Simulation summary

According to LDA (VWN), cubic diamond (carbon) ((001) in-plane biaxial strain of -1%) has a me* of 0.40 m_0. Experiment gives unstrained C (diamond, Fd-3m) an electron mass of 0.386 m_e (single crystal, conductivity, time-resolved cyclotron resonance).
According to r2SCAN+rVV10, WMo3Te8 (Pmm2) (+0.8% biaxial strain in the (010) plane) (remark: doubtful) has a me* of 0.51 m_0.
At the PW91 level, Sc2InGaO6 (P-3m1) (+1.6% biaxial strain in the (0001) plane) shows a me* of 0.29 m_0.
According to rev-vdW-DF2, BaSrHf2O6 (P4/mmm) (+1.2% uniaxial strain along [001]) has a me* of 0.46 m_0.
At the GLLB-SC level, YScGa2O6 (P21/c) (-3% biaxial strain in the (001) plane) shows a me* of 0.46 m_0.
According to DFT-PBEsol, low-temperature Na₂Ti₃Cl₈ (remark: doubtful) has a me* of 3.62 m_0.
According to DFT-PBE, orthorhombic Al₈PAs₆Sb (Pmm2, No. 25) has a me* of 0.23 m_0.
According to DFT-PBEsol, Hf3ZrO8 (Pmm2) (+0.5% uniaxial strain along [001]) has a me* of 0.95 m_0.